gaseous Co(OAc)3 (name: tris(acetato)cobalt) was studied in ωB97M-V//ωB97X-D3(BJ) (remark: not checked against measurements; not a one-electron transition, so may not be a spectrum's first strong band), where its anion vertical electron detachment energy (VEDE) equals 4.52 eV.
gaseous AlCl3(thf) (name: trichloro(tetrahydrofuran)aluminium) was studied in CCSD(T)//ωB97X-D3(BJ) (remark: not checked against measurements; the ion is at best metastable), where its VDE of the anionic complex of weakly interacting fragments equals 2.85 eV.
Within r²SCAN-D4//ωB97X-D3(BJ), gaseous Co(CO)(NO)(thf) (name: carbonyl(nitrosyl)(tetrahydrofuran)cobalt) (remark: not checked against measurements; not a one-electron transition, so may not be a spectrum's first strong band) is found to have a VDE of the anionic complex of weakly interacting fragments of 2.28 eV.
gaseous CoCp(C2Me2) (name: (2-butyne)(cyclopentadienyl)cobalt) was studied in B2GP-PLYP-D3(BJ)//ωB97X-D3(BJ) (remark: not checked against measurements; spin-contaminated), where its anion vertical electron detachment energy (VEDE) equals 1.39 eV.